According to HSE06, Sr at the Y position in YPtPdIn (P6₃mc) (1-in-8 replacement) has a density of states within about 0.4 eV of the Fermi level of 0.458 states/eV per atom. According to N12, a neutral In-on-Y antisite in YCuIn₅ (P4/mmm) (28-atom supercell) has a density of states within about 0.4 eV of the Fermi level of 0.441 states/eV per atom. According to PBEsol, a neutral Ta-on-Co antisite (site 2 of 2) in TaCo₆Al (P6̄m2) (24-atom supercell) has a density of states within about 0.4 eV of the Fermi level of 1.203 states/eV per atom, a net spin moment of the cell of 0.001 μB and a largest spin moment on one atom of 0.000 μB. According to r2SCAN, Ga at the Co position in Co₂AlSi₂ (P3̄m1) (1-in-12 replacement) has a density of states within about 0.4 eV of the Fermi level of 0.217 states/eV per atom. At the LDA level, AuCu3 (P63/mmc) shows a density of states within about 0.4 eV of the Fermi level of 0.327 states/eV per atom. According to PBEsol, a neutral Co interstitial in Sc6CoTe2 (P-62m) (27-atom cell) has a density of states within about 0.4 eV of the Fermi level of 0.893 states/eV per atom. At the r²SCAN+SOC level, Y₈GeAs₄S₃ (R3̄m) shows a density of states within about 0.4 eV of the Fermi level of 0.224 states/eV per atom. According to PBEsol, Ni at the Co position in Ir₇Co (Fm3̄m) (1-in-4 replacement) has a density of states within about 0.4 eV of the Fermi level of 1.129 states/eV per atom, a spin polarisation near the Fermi level of 9.55 %, a net spin moment of the cell of 5.959 μB and a largest spin moment on one atom of 1.397 μB. At the PBEsol level, Li at the Ni position in L12 MnNi₃ (Pm3̄m) (1-in-24 replacement) shows a density of states within about 0.4 eV of the Fermi level of 1.147 states/eV per atom, a spin polarisation near the Fermi level of 19.70 %, a net spin moment of the cell of 35.66 μB and a largest spin moment on one atom of 3.101 μB. According to HISS, Mg at the Ti position in TiTa₅Al₂C₄ (P3m1) (1-in-4 replacement) has a density of states within about 0.4 eV of the Fermi level of 0.203 states/eV per atom. According to PBEsol, Co at the Ti position in TiCr₂ (Fd3̄m) (1-in-8 replacement) has a density of states within about 0.4 eV of the Fermi level of 0.858 states/eV per atom, a spin polarisation near the Fermi level of 3.79 %, a net spin moment of the cell of 3.093 μB and a largest spin moment on one atom of 1.428 μB. At the PBEsol level, N at the O position (site 2 of 2) in V₃MoO₆ (R3) (1-in-24 replacement) (remark: doubtful: the cell isn't fully relaxed) shows a density of states within about 0.4 eV of the Fermi level of 0.500 states/eV per atom, a spin polarisation near the Fermi level of 19.73 %, a net spin moment of the cell of 11.65 μB and a largest spin moment on one atom of 1.034 μB. According to MS2, GeSi3C3Sn (Pm) has a density of states within about 0.4 eV of the Fermi level of 0.066 states/eV per atom. According to r²SCAN+SOC, Y at the Ta position in tantalum disilicide (TaSi₂) (P3₂12) (1-in-9 replacement) has a density of states within about 0.4 eV of the Fermi level of 0.252 states/eV per atom. At the r2SCAN level, Ca4Sc4AlZn15 (R3m) (remark: doubtful: the average over energy may be far from the value at the Fermi level itself, and can even change the other way) shows a density of states within about 0.4 eV of the Fermi level of 0.485 states/eV per atom. According to HSE06+D3(BJ), Hg at the Ga position in Pt₃GaO₈ (R3̄m) (1-in-4 replacement) has a density of states within about 0.4 eV of the Fermi level of 0.309 states/eV per atom. At the HSE12s level, a neutral Mn-on-Sc antisite in Sc₃Zr₃MnAs₂ (P31m) (27-atom supercell) shows a density of states within about 0.4 eV of the Fermi level of 0.638 states/eV per atom, a spin polarisation near the Fermi level of 25.98 %, a net spin moment of the cell of 8.928 μB and a largest spin moment on one atom of 4.465 μB. According to HSE06, Ir at the Ge position in MnCoGe (P6₃/mmc) (1-in-12 replacement) has a density of states within about 0.4 eV of the Fermi level of 0.319 states/eV per atom, a spin polarisation near the Fermi level of -1.76 %, a net spin moment of the cell of 54.9 μB and a largest spin moment on one atom of 3.781 μB. At the PBEsol level, Lu at the Y position in YCuP (I4₁md) (1-in-10 replacement) shows a density of states within about 0.4 eV of the Fermi level of 0.409 states/eV per atom. According to r2SCAN, a neutral vacant Pt site in PtAu₂ (I4/mmm) (27-atom supercell) has a density of states within about 0.4 eV of the Fermi level of 0.458 states/eV per atom. According to r²SCAN+SOC, Ru at the Cu position (site 2 of 2) in famatinite-type Cu₃AsSe₄ (1-in-12 replacement) has a density of states within about 0.4 eV of the Fermi level of 0.384 states/eV per atom. At the OFR2 level, Sr₃MgCd₃La (I4/mmm) shows a density of states within about 0.4 eV of the Fermi level of 0.840 states/eV per atom. At the SCAN+rVV10 level, Nb₅Se₄ (I4/m) shows a density of states within about 0.4 eV of the Fermi level of 0.507 states/eV per atom. At the rev-vdW-DF2 level, a neutral Ar interstitial in Nb4AlGeC2 (P-6m2) (32-atom cell) shows a density of states within about 0.4 eV of the Fermi level of 0.448 states/eV per atom. At the r2SCAN level, a neutral vacant In site in SrInBi₂ (P4/mmm) (32-atom supercell) shows a density of states within about 0.4 eV of the Fermi level of 0.455 states/eV per atom. At the r²SCAN+rVV10 level, Ge₃Sb₂SeTe₅ (P1) (remark: doubtful) shows a density of states within about 0.4 eV of the Fermi level of 0.230 states/eV per atom. At the vdW-DF2 level, a neutral Zn vacancy (12-fold site) in CaZn2 (P63/mmc) (36-atom cell) shows a density of states within about 0.4 eV of the Fermi level of 0.500 states/eV per atom. At the HISS level, a neutral vacant Pd site in Ta₃Pd₂ (I4/mmm) (25-atom supercell) shows a density of states within about 0.4 eV of the Fermi level of 0.568 states/eV per atom. At the PBEsol level, Na substituting for V in L10 VIr (P4/mmm) (1 in 16) (remark: doubtful: the average over energy may be far from the value at the Fermi level itself, and can even change the other way) shows a density of states within about 0.4 eV of the Fermi level of 1.058 states/eV per atom. At the r2SCAN level, a neutral Al-on-W antisite (14-fold site) in Nb₅W₄Al (P4/mmm) (40-atom supercell) shows a density of states within about 0.4 eV of the Fermi level of 0.632 states/eV per atom. At the r2SCAN level, Au₄CuSn₃ (P6̄m2) shows a density of states within about 0.4 eV of the Fermi level of 0.372 states/eV per atom. At the r²SCAN+D3(BJ)-ATM+SOC level, a neutral As-on-Ag antisite in Ca₂Pd₃AgAs₄ (P4̄m2) (40-atom supercell) shows a density of states within about 0.4 eV of the Fermi level of 0.347 states/eV per atom.